WC run on MgI₂, atomically thin sheet finished: hole mass (harmonic mean over directions) = 0.612 m_e
HSE06+D3 run on C₂₀H₁₆Br₂ [P1̄, #2], ε_biax = +0.75% in the (001) plane (remark: doubtful) finished: hole mass (harmonic mean over directions) = 5.972 m_e
AK13 run on GeAs₂O₇ [P6₃/m, #176] (remark: doubtful) finished: hole mass (harmonic mean over directions) = 3.202 m_e
DFT (r2SCAN) run on scheelite VLuO₄, ε_[100] = +0.8%, uniaxial (remark: doubtful) finished: hole mass (harmonic mean over directions) = 2.092 m_e
DFT (LDA) run on C₂₀H₁₀N₂ [P1̄, #2], at 3 GPa finished: hole mass (harmonic mean over directions) = 2.340 m_e
TASK run on BaMgTe2 [P4/mmm] finished: hole mass (harmonic mean over directions) = 0.391 m_e
MGGAC run on C₄Se₆ [P2₁/c, #14] finished: hole mass (harmonic mean over directions) = 1.363 m_e
DFT (r2SCAN) run on zinc-blende MgSe [F-43m], +3.38% shear strain between [001] and [110] finished: hole mass (harmonic mean over directions) = 0.598 m_e, energy relative to the unstrained cell = 2.447 meV/atom, shear stress = 0.884 GPa
r²SCAN+D3(BJ)-ATM run on C2H6Se6 [P21/c] finished: hole mass (harmonic mean over directions) = 2.137 m_e
r²SCAN+rVV10 run on Rb2NaNF6 [Fm-3m] (remark: doubtful) finished: hole mass (harmonic mean over directions) = 6.648 m_e
AM05 run on CuAg₃S₂ [I4₁/a, #88] (remark: doubtful) finished: hole mass (harmonic mean over directions) = 0.683 m_e
DFT (r2SCAN) run on Pb₇S₂Se₂Te₃ [C2/m, #12] finished: hole mass (harmonic mean over directions) = 0.135 m_e
r²SCAN+rVV10 run on CFN [P4/nmm, #129] (remark: doubtful) finished: hole mass (harmonic mean over directions) = 2.495 m_e
DFT (r2SCAN) run on CuRbSi₂ [P4₂/mmc, #131] (remark: doubtful) finished: hole mass (harmonic mean over directions) = 0.466 m_e
DFT (r2SCAN) run on Cd₄PbTe₅ [R3m, #160] finished: hole mass (harmonic mean over directions) = 0.636 m_e
HSE06+D3(BJ) run on C₁₀H₈BrN₃O₂ [P2₁/m, #11], ε_biax = +1% in the (001) plane (remark: doubtful: the k-points may have missed a band edge, or a crossing of bands) finished: hole mass (harmonic mean over directions) = 4.484 m_e